Calculated properties

Mo atom inserted into amorphous Nb₂O₅, q = +5, E_F = E_g/2 above the VBM, average of the lowest-energy sites of all cells
functional: r2SCAN meta-GGA
remark: not checked against measurements; a learned potential made the glass
solution energy (against bulk Mo): -4.83 eV
solution energy (against a free Mo atom): -10.44 eV

hexagonal ruthenium [P6₃/mmc], N interstitial, lowest-energy site, N coordinated by 6 Ru, relative to gas-phase N₂
functional: PBEsol on rescaled r²SCAN geometries
remark: the same calculation in r2SCAN missed its lab check on heats of solution
solution energy (without zero-point energy): 1.58 eV
solution energy (with zero-point energy from r2SCAN): 1.60 eV